amorphous SiO2 network averaging 1/6 OH group per Si atom (model stoichiometry Si36O75H6), reaction Si-OH + H2S → Si-SH + H2O of one molecule with one Si-OH bond, cleavage of one 1.61 Å bond chosen for a low-lying transition state, between an attacked Si bonded to 4 O and a leaving O bonded to 1 H and 1 Si with a bond angle of 119° by rev-vdW-DF2 on r²SCAN+rVV10 geometries (remark: not checked against measurements; the glass is a bond-switching model) -> E(pre-reaction complex) − E(empty glass) − E(free molecule) -0.46 eV
amorphous Ga2O3, reaction Ga-O + H2S → Ga-SH + H-O of one molecule with one Ga-O bond, at one 1.79 Å bond picked for a low transition state and for a low product, with the attacked Ga bonded to 4 O, and the leaving O to 2 Ga at an angle of 103° to the bond by PBE0-D3(BJ) on r²SCAN+rVV10 geometries (remark: not checked against measurements; a learned potential made the glass; the search is unsure in glasses with a metal) -> E(pre-reaction complex) − E(empty glass) − E(free molecule) -0.06 eV
amorphous SnO2, reaction Sn-O + H2O → Sn-OH + H-O of one molecule with one Sn-O bond, at one 2.22 Å bond picked as typical, with the attacked Sn bonded to 7 O, and the leaving O to 3 Sn at angles of 113° and 139° to the bond by r²SCAN+rVV10 (remark: not checked against measurements; a learned potential made the glass; other bonds change too; the search is unsure in glasses with a metal) -> E(pre-reaction complex) − E(empty glass) − E(free molecule) 0.58 eV
amorphous Hf2Si2O5N2, reaction Hf-O + NH3 → Hf-NH2 + H-O of one molecule with one Hf-O bond, at one 2.33 Å bond picked as typical, with the attacked Hf bonded to 5 O and 2 N, and the leaving O to 1 Si and 2 Hf at angles of 87° and 108° to the bond by r²SCAN+rVV10 (remark: not checked against measurements; a learned potential made the glass; other bonds change too; the search is unsure in glasses with a metal) -> E(pre-reaction complex) − E(empty glass) − E(free molecule) 0.13 eV
amorphous-phase GeSe, reaction Ge-Ge + HF → Ge-F + H-Ge of one molecule with one Ge-Ge bond, one site selected for a low-lying transition state, d(Ge–Ge) = 2.59 Å, attacked Ge with 2 Se and 1 Ge neighbors, leaving Ge with 3 Se and 1 Ge, ∠ at the latter = 107°, 116° and 122° from this bond by r²SCAN+rVV10 (remark: not checked against measurements; a learned potential made the glass) -> E(pre-reaction complex) − E(empty glass) − E(free molecule) -0.14 eV
amorphous-phase Zr2Al2O7, reaction Al-O + H2 → Al-H + H-O of one molecule with one Al-O bond, breaking one 1.81 Å bond picked to give a low-energy product, where the target Al has 5 bonds to O and the outgoing O has 2 to Al and 1 to Zr, the breaking one meeting the others at 104° and 136° by r²SCAN on r²SCAN+rVV10 geometries (remark: not checked against measurements; a learned potential made the glass; the search is unsure in glasses with a metal) -> E(pre-reaction complex) − E(empty glass) − E(free molecule) 1.05 eV
organosilicate glass (SiCOH) with CH2 as a quarter of its bridges (modelled as Si32C16O48H32), reaction Si-C + CH3OH → Si-OCH3 + H-C of one molecule with one Si-C bond, at one 1.86 Å bond picked for a low transition state, with the attacked Si bonded to 3 O and 1 C, and the leaving C to 2 H and 2 Si at angles of 108°, 111° and 114° to the bond by r²SCAN on r²SCAN+rVV10 geometries (remark: not checked against measurements; the glass is a bond-switching model) -> E(pre-reaction complex) − E(empty glass) − E(free molecule) -0.15 eV
amorphous Si4O5N2, reaction Si-O + HBr → Si-Br + H-O of one molecule with one Si-O bond, at one 1.64 Å bond picked as typical, with the attacked Si bonded to 3 O and 1 N, and the leaving O to 2 Si at an angle of 117° to the bond by r²SCAN on r²SCAN+rVV10 geometries (remark: not checked against measurements; a learned potential made the glass) -> E(pre-reaction complex) − E(empty glass) − E(free molecule) 1.71 eV